First-principles data

ScIn3Al2N6 (Cm) | PET-OMAD-S (machine-learned potential) | volume 13.5 Å³ per atom
Ho$_{2}$Mn$_{3}$B$_{6}$ (Cmmm) | DFT-PBE | formation energy -0.48 eV per atom
ordered Ge$_{0.9375}$Si$_{0.0625}$ (P3m1) | DFT-HSE06 | calculated band gap 0.40 eV
PdAl2 (Fm-3m) | DFT-PBEsol (remark: without LO-TO splitting) | highest zone-center phonon frequency 283 cm⁻¹
MnFeCoPd (Amm2), +3% biaxial strain in the (001) plane | DFT-PBE | volume 13.7 Å³ per atom
Hg$_{2}$ZnS$_{2}$Se (I$\bar{4}$m2) | DFT-PBE | formation energy -0.38 eV per atom
PbCdTe$_{2}$ (C2/m), -0.5% biaxial strain in the (001) plane | MACE-MPA-0 (machine-learned potential) | volume 31.8 Å³ per atom
TiMo (Pm$\bar{3}$m), on the lattice of WMo | DFT-PBE | calculated band gap 0.00 eV